AuMnS2 in C2/c by DFT (PBEsol) → avg. NN distance at the Mn site (6 neighbors) 2.290 angstrom
rhombohedral Sc4AgNi2Mg in No. 166 by BEEF-vdW → calculated band gap Eg 0.00 eV
tetragonal Rb2SiH5F in No. 107 by DFT-LDA → cell volume per atom 13.7 A^3/atom
orthorhombic Pd2InPb3 in No. 42 by HSE06 hybrid DFT → Debye temperature ΘD from the average sound velocity 166.2 K
rhombohedral lithium ytterbium sulfide in No. 166 by DFT (PBEsol) → average electron effective mass 0.41 m_e
monoclinic Ag9Cu3Sn4 in No. 6 by r2SCAN meta-GGA → a-axis lattice constant 6.030 angstrom, b-axis length 4.652 angstrom, c lattice constant 10.09 angstrom, density ρ 9.596 g/cm^3, nearest-neighbor distance averaged over all atoms 2.822 angstrom, angle between the a and c axes of the conventional cell 90.36 °
rhombohedral Ni2ZrSnO6 in No. 146, AFM, alternating (0001) planes by HSE06 hybrid DFT (remark: doubtful: it includes the strain energy of another functional's geometry) → total energy relative to the FM-initialised calculation -13.89 meV per Ni atom
rhombohedral digadolinium carbide in No. 166 by HSE06 hybrid DFT → cell volume per atom 24.0 A^3/atom
orthorhombic chromium(II) chloride in No. 36 by r2SCAN meta-GGA (remark: not the ground state) → calculated band gap Eg 1.19 eV
Mg4CeNdSi4 in I4/mmm by DFT (PBEsol) → cell volume per atom 20.3 A^3/atom
Mn2Fe3GaS8 in R-3m by HISS → magnetic moment per atom 0.93 μ_B/atom
NaTbSe2 in R-3m, +3% biaxial strain in the (11-20) plane by MACE-MPA-0 (machine-learned potential) → cell volume per atom 27.7 A^3/atom
tetragonal Cu2As2O2SSe in No. 99 by rev-vdW-DF2 → E_form -0.47 eV atom⁻¹
tetragonal NaInSe2 in No. 122 by HSE06 hybrid DFT → calculated direct band gap 2.428 eV, hole effective mass (harmonic mean over directions) 0.577 m_e
cubic ordered LaAs0.5Sb0.5 in No. 227 by DFT (PBEsol) → density ρ 6.367 g/cm^3, nearest-neighbor distance averaged over all atoms 3.109 angstrom, a-axis lattice constant 12.56 angstrom
Cs2PbF2Br4 in I4/mmm by SCAN (remark: doubtful) → hole effective mass (harmonic mean over directions) 1.207 m_e